Computed values

Within optB86b-vdW, a bilayer of WSiGeN4 (N-Si-N-W-N-Ge-N from the bottom) on MoSi2N4 in AbBcBbA AbBcBbA stacking (sites lettered from the bottom, anions in capitals, strained to a common lattice) (remark: not checked against measurements) is found to have a relative stacking energy (reference: AbBcBbA BcCaCcB) of 61.55 meV per unit cell, an interlayer gap Δz between the interfacial atomic planes of 3.479 Å and an electrostatic potential jump from the vacuum below to the vacuum above of -545.5 mV. Within rev-vdW-DF2, a bilayer of MoSiGeN4 (N-Si-N-Mo-N-Ge-N from the bottom) midway between AbBcBbA BcCaCcB and AbBcBbA CaAbAaC stacking (sites lettered from the bottom, anions in capitals) (remark: not checked against measurements) is found to have a relative stacking energy (reference: AbBcBbA BcCaCcB) of 9.86 meV per unit cell, an interlayer gap Δz between the interfacial atomic planes of 3.031 Å and an electrostatic potential jump from the vacuum below to the vacuum above of -1064.8 mV. Within rev-vdW-DF2, a parallel bilayer of MoSi₂N₄ midway between AbBcBbA BcCaCcB and AbBcBbA CaAbAaC stacking (at +2% biaxial strain, sites lettered from the bottom, anions in capitals) (remark: not checked against measurements) is found to have a relative stacking energy (reference: AbBcBbA BcCaCcB) of 13.42 meV per unit cell and an interlayer gap Δz between the interfacial atomic planes of 3.080 Å.